DFT results

Formula, Symmetry, System, Method, Defect formation energy E^f for a mid-gap Fermi level [eV]
PbTi2O6, C2/m, "interstitial O, in equilibrium with the phases into which the crystal would decompose", r2SCAN with HSE06 band edges, 0.71